Simulation summary

rhombohedral Zr2AsS2 (space group R-3m, No. 166) / r2SCAN+rVV10 / mean Bader basin volume (Zr): 13.3 Å³ / mean Bader basin volume (As): 25.4 Å³ / mean Bader basin volume (S): 28.5 Å³
PdPt2Al2 (space group P4/mbm) / DFT (r2SCAN) / mean Bader basin volume (Pd): 17.5 Å³ / mean Bader basin volume (Pt): 23.5 Å³ / mean Bader basin volume (Al): 5.2 Å³
trigonal La3Al2RhO9 (space group P-3m1, No. 164) / DFT (r2SCAN) / mean Bader basin volume (La): 17.1 Å³ / mean Bader basin volume (Al): 3.0 Å³ / mean Bader basin volume (Rh): 10.4 Å³ / mean Bader basin volume (O): 11.3 Å³
FeScTeO6 (space group P42nm) / r2SCAN+U / mean Bader basin volume (Fe): 7.8 Å³ / mean Bader basin volume (Sc): 8.3 Å³ / mean Bader basin volume (Te): 8.5 Å³ / mean Bader basin volume (O): 12.9 Å³
BiBr2F (space group Immm) / r2SCAN+rVV10 / mean Bader basin volume (Bi): 20.6 Å³ / mean Bader basin volume (Br): 39.4 Å³ / mean Bader basin volume (F): 18.5 Å³
rhombohedral Ti4CrCo10Ge5 (space group R-3m, No. 166) / DFT (r2SCAN) / mean Bader basin volume (Ti): 9.0 Å³ / mean Bader basin volume (Cr): 10.0 Å³ / mean Bader basin volume (Co): 12.3 Å³ / mean Bader basin volume (Ge): 14.4 Å³
triclinic C24H24FeN6O2S2 (space group P-1, No. 2) / r2SCAN+rVV10 / mean Bader basin volume (N): 15.4 Å³ / mean Bader basin volume (H): 5.6 Å³ / mean Bader basin volume (Fe): 9.5 Å³ / mean Bader basin volume (C): 10.3 Å³ / mean Bader basin volume (O): 13.9 Å³ / mean Bader basin volume (S): 29.8 Å³
orthorhombic La4Ag3Au (space group Pmm2, No. 25) / DFT (r2SCAN) / mean Bader basin volume (La): 25.8 Å³ / mean Bader basin volume (Ag): 30.6 Å³ / mean Bader basin volume (Au): 32.8 Å³